Computed values

| compound | method | interatomic distance from gallium to the arsenic atom of the leaving ligand in the reactant [angstrom] | total Wiberg-Mayer bond order to the dissociating ligand | relaxed force constant of the bond that breaks [N/m] | Σq_Bader over the atoms of the leaving ligand, reactant state [e] | De (frozen fragment geometries) [kJ/mol] |
|---|---|---|---|---|---|---|
| the gas-phase reaction GaMe3(AsH3) → GaMe3 + AsH3 | PBE0-D3(BJ) | 2.795 | 0.39 | 21 | 0.09 | 38 |
| gas-phase reaction GaH3(AsH3) → GaH3 + AsH3 | PBE0-D3(BJ) | 2.649 | 0.55 | 40 | 0.12 | 60 |
| gas-phase reaction GaEt3(AsH3) → GaEt3 + AsH3 | PBE0-D3(BJ) | 2.793 | 0.39 | 22 | 0.09 | 45 |